Computed values

| Crystal | Symmetry | System | Method | Remark | Result |
|---|---|---|---|---|---|
| tetragonal SrCaTi2O6 | P4/mmm | superlattice period 2 + 2 | DFT-PBEsol | doubtful: two programs disagree under PBEsol | extinction coefficient at 193 nm 0.972 |
| orthorhombic NbRuCoPt | Pmmm | - | DFT-r2SCAN | - | lattice constant a 3.742 Å; lattice constant b 3.771 Å; lattice constant c 3.956 Å; density 13.33 g/cm³; mean distance to the nearest neighbour 2.656 Å; mean distance from Nb to its 12 nearest neighbours 2.704 Å |